DFT results

- MnCo5P (P4/mmm): HSE06 electronic density of states near the Fermi level (within about 0.2 eV) 0.338 states/eV per atom, electron spin polarization in an energy window around EF -22.94 %, largest atomic spin magnetic moment 4.007 μB
- CdSSe2Zn2 (Cm), +1% uniaxial strain parallel to [100]: DD-r2SCANH calculated band gap 2.49 eV
- CdSeTe2Zn2 (I-4m2): r2SCAN calculated density 5.591 g/cm3, mean nearest-neighbour distance 2.606 angstrom, lattice constant a 4.318 angstrom, unit-cell parameter c 18.40 angstrom, mean distance d_avg of the 4 nearest atoms from the Zn site 2.578 angstrom
- HfS2Se4Zr2 (P3m1), under biaxial strain of -0.75% in the (0001) plane: rev-vdW-DF2 (remark: doubtful: the gap is so narrow that the bands may be crossed or inverted) calculated band gap 0.08 eV
- Mo2N5Nb2Ti (P3m1): PET-OMAD-S (machine-learned potential) isotropic shear modulus μ (Hill approximation) 174.2 GPa, VRH Young's modulus 438.5 GPa, second-order elastic constant C11 513.9 GPa, second-order elastic constant C12 169.9 GPa, second-order elastic constant C13 187.0 GPa, second-order elastic constant C33 623.7 GPa
- K2LiNaSSe (Pmm2): r2SCAN calculated density 2.395 g/cm3, mean nearest-neighbour distance 2.902 angstrom, mean nearest-neighbour (NN) distance of lithium for a coordination number of 4 2.736 angstrom, mean nearest-neighbour (NN) distance of sodium for a coordination number of 4 2.736 angstrom
- Li2TlAsI6 (R-3): WC electron effective mass m* 0.47 m_e
- Sc4PbGe3 (Cm): LDA mean atomic volume 19.3 A^3/atom
- B2S3 (Cmc21): r2SCAN+D3(BJ) electron effective mass m* 0.51 m_e
- TiMoIr3Co3 (P-4m2): BLYP electronic density of states near the Fermi level (within about 0.2 eV) 0.759 states/eV per atom
- AsCsKLi4P (Pmm2): PBEsol+D3(BJ) frequency of the lowest Γ-point optical mode (negative values denote imaginary frequencies) 55.90 cm^-1
- Mg4SSe2Te (P-4m2): HSE06 calculated band gap 2.82 eV
- CaSb2 (P21/m): MACE-MPA-0 (machine-learned potential) mean atomic volume 29.5 A^3/atom
- BeSSe4Zn4 (R3m): HSE06 enthalpy of formation -0.88 eV atom⁻¹
- Al2As3Ga (C2221), cell parameters taken from GaAl2P3: r2SCAN calculated band gap 1.61 eV
- Al2CuTa3 (P2/m): HLE17 electronic density of states near the Fermi level (within about 0.2 eV) 0.522 states/eV per atom